Compound	Space group	Case	Theory	Remark	Result
Ba4CuO5	I4/m	on the lattice of Ca4CuO5	HSE	-	largest spin moment on one atom 0.691 μB
manganese gallium selenide Mn2Ga2Se5	#164	-	HSE	not the ground state	largest spin moment on one atom 4.604 μB
gadolinium yttrium copper oxide GdY3Cu2O8	#38	uniaxial [010] strain of -1%	r²SCAN	-	largest spin moment on one atom 6.907 μB; energy relative to the unstrained cell 1.428 meV/atom; uniaxial stress, positive in tension -3.694 GPa
rubidium chromium selenide RbCrSe2	#166	moments alternating up-down-up-down	HSE	-	largest spin moment on one atom 3.099 μB
barium vanadium chloride BaVCl6	#148	parallel spins	GGA-PBEsol	-	largest spin moment on one atom 1.032 μB
lead vanadium oxide Pb2V3O8	#12	with the lattice vectors of Pb2Ti3O8	HSE	-	largest spin moment on one atom 1.028 μB
Cs2Li4ReO6	P-3m1	-	GGA-PBEsol	doubtful: two programs disagree under PBEsol	largest spin moment on one atom 0.418 μB
cobalt(III) oxyfluoride (CoOF)	#92	parallel spins	mTASK	-	largest spin moment on one atom 3.225 μB
iron gallium iodide FeGaI6	#8	under 2 GPa	LDA	-	largest spin moment on one atom 3.337 μB
titanium vanadium platinum sulfide TiVPtS6	#8	-	MS-B86bl	-	largest spin moment on one atom 1.182 μB
cesium molybdenum oxide Cs3MoO8	#121	-	HSE	-	largest spin moment on one atom 0.928 μB; median energy of the optical transitions 11.74 eV
barium manganese oxide BaMn3O4	#65	-	HSE	-	largest spin moment on one atom 4.297 μB